DFT-r2SCAN predicts that an O atom (bonded to 1 In, 1 Ga and 1 Zn; 3.52 Å from the defect) at interstitial H (charge -1; as a hydroxyl; nearest metals In at 2.5 Å, Zn at 2.6 Å, In at 2.6 Å, Ga at 2.8 Å and Zn at 2.8 Å) in InGaZnO4 quenched into the amorphous state at 3 K ps⁻¹ (remark: not checked against measurements; a learned potential made the glass; it may ionize in a larger cell; metals trap two of the electrons, and in HSE06 such forms are almost never as stable as charge +1; without the cell's charged background, about 0.2 eV higher per unit of positive charge; with the core hole its sign may differ) has an initial-state O 1s binding-energy shift (relative to its element's mean in the defect-free film) of -0.15 eV and an initial-state O 1s binding-energy shift (relative to the same atom without the defect) of 0.03 eV.
DFT (LDA) predicts that ZrO2 in the tetragonal P42/nmc phase with 6.25% germanium substitution on the cation sublattice (clamped to the polar phase's (111) plane at -3% biaxial strain, in its own lowest orientation, one quasi-random Zr30Ge2O64 cell) (remark: the same calculation in r2SCAN+rVV10 missed its lab check; the tetragonal cell is distorted, and is tetragonal only on average) has an energy relative to the antipolar Pbca film of -62.0 meV per formula unit.
DFT (LDA) predicts that Be/Ti co-substituted wurtzite GaN with cation-site fractions of 12.5% Be and 12.5% Ti (stress-free, one quasi-random Ga36Be6Ti6N48 cell, single domain) (remark: not checked against measurements) has an elastic constant C11 of 340 GPa, an elastic constant C12 of 140 GPa, an elastic constant C13 of 116 GPa, an elastic constant C33 of 333 GPa and an elastic constant C44 of 89 GPa.
r2SCAN-D4/SMD//B3LYP-D4 predicts that hydrolysis of the Si–N bond in the silicon nitride cluster model Si(NHSiH3)2(OH)-NHSiH3 by water in aqueous solution (3 further explicit waters, in pure water, direct path with no adduct) (remark: this method missed its lab check; the change with temperature is unreliable; ωB97M-V's Si-N barriers are far below those from measured etch rates) has a log10 of the Eyring rate per bond in s⁻¹ (80 °C, in pure water) of -2.1 and a log10 of the Eyring rate per bond in s⁻¹ (160 °C, in pure water) of -0.9.
rev-vdW-DF2//r2SCAN+rVV10 gives the reaction N-H* + Mo(PhEt)2 → N-Mo(PhEt)(PhEt·H)* (Mo(PhEt)2 = bis(ethylbenzene)molybdenum) on NH2/NH-terminated amorphous Si3N4 (4.3 NH2/nm², 4.3 NH/nm²) (1.16 nm² cell) (remark: not checked against measurements; a structure isn't fully relaxed; its edge-sharing tetrahedra may be unusually reactive; one patch of a glass that a learned potential made; the slab has a lower form) a reaction energy (from the separated reactants to the adsorbed products, with the surface annealed) of 0.29 eV.
harmonic transition-state theory on rev-vdW-DF2 gives WOCl4* + B* → WOCl3* + BCl* on W(110) (remark: this method missed its lab check on barriers; the barrier may be far too high, as the path may not begin at the reactant's lowest pose) a log10 of the forward rate constant in s⁻¹ (200 °C, per site at unit coverages) of 6.0, a log10 of the forward rate constant in s⁻¹ (300 °C, per site at unit coverages) of 7.2, a log10 of the forward rate constant in s⁻¹ (400 °C, per site at unit coverages) of 8.0 and a log10 of the backward rate constant in s⁻¹ (300 °C, per site at unit coverages) of 0.7.
r2SCAN with HSE06 band edges predicts that interstitial Mg in zinc-blende GaP (space group F-43m) (remark: a lower state may be missing) has a highest stable charge of 2 e and a lowest stable charge of 0.00 e.
HSE06 on r2SCAN geometries gives InGaZnO4 in the R3m structure with 11.1% Ti occupancy of the Ga positions (dopant density 1.4×10²¹ cm⁻³) (crystal with Ga and Zn in separate layers, periodic array of neutral dopants, at the undoped r2SCAN lattice, no spin-orbit coupling) (remark: not checked against measurements) a Fermi level above the conduction band edge of 1.275 eV.
transition-state theory on HSE06-D3(BJ)//r2SCAN+rVV10 predicts that the reaction SiH3* → SiH2* + H* (decomposition of an adsorbed fragment; the group's H moves to a surface Si atom that is three or more bonds from its site, and its Si atom bonds to a surface Ge atom that is two bonds from its site) at the two atoms of one dimer (Si-SiH3 and Si-H) on otherwise clean Si0.5Ge0.5(001)-2×1, strained to the lattice of Si (−2.0%) (2.36 nm² cell) (remark: r2SCAN+rVV10 missed its lab check on barriers; a spin crossing wasn't calculated; a state with two lone dangling bonds may have a lower, spin-polarized form; a structure isn't fully relaxed; one random arrangement of the alloy; the reference surface relaxed to a lower form) has a log10 of the rate constant of crossing the barrier in s⁻¹ (400 °C) of 4.7, a log10 of the rate constant of crossing the barrier in s⁻¹ (600 °C) of 6.5, a log10 of the rate constant of crossing the barrier in s⁻¹ (800 °C) of 7.7 and a log10 of the rate constant of crossing the barrier in s⁻¹ (1000 °C) of 8.4.
rev-vdW-DF2//r2SCAN+rVV10 predicts that the etch step SF6(g) → 4 F (each on 3 Mo) + SF2 (on 2 Mo) (SF6 breaking its S-F bond) on adsorbate-free Mo(110) (1.12 nm² cell) (remark: not checked against measurements) has an activation barrier (from the adsorbed state) of -0.04 eV, a transition-state energy (relative to the separated reactants) of -0.23 eV, a reverse barrier of 8.88 eV and an overall barrier (largest rise from any state to a later one) of 0.00 eV.
DFT-r2SCAN gives polar orthorhombic (Pca21) HfO2 with Y on 12.5% of the cation sites and Nb on 12.5% of the cation sites (stress-free, one quasi-random Hf24Y4Nb4O64 cell, single domain, axis 1 the long one and 3 along the polarization as counted from fluorite) (remark: not checked against measurements) a piezoelectric constant d33 of -2.0 pm/V, a piezoelectric constant d31 of -6.7 pm/V, a piezoelectric constant d32 of -2.0 pm/V, a piezoelectric constant d15 of -4.9 pm/V, a piezoelectric constant d24 of 8.6 pm/V and a piezoelectric constant d33,f of a clamped film (along c) of -4.23 pm/V.
RPBE//r2SCAN+rVV10 predicts that the etch step *NH + HBr(g) → Br (on 1 Al) + *NH-H (HBr splitting its H-Br bond) on AlN(10-10), with one F on each top Al and one H on each top N (0.93 nm² cell) (remark: not checked against measurements) has an activation barrier (from the adsorbed state) of 2.53 eV, a transition-state energy (relative to the separated reactants) of 2.56 eV, a reverse barrier of 0.16 eV and an overall barrier (largest rise from any state to a later one) of 2.56 eV.